Computed values

1. In2Se (P-3m1): optPBE-vdW (remark: doubtful) average electron speed at the Fermi level 5.824 10⁵ m/s
2. GaNi3 (I4/mmm), under uniaxial strain of +1.5% in the [110] direction, other dimensions fixed: DFT-PBEsol average electron speed at the Fermi level 1.797 10⁵ m/s, strain energy 2.287 meV/atom, uniaxial stress (+ tensile, − compressive) 4.356 GPa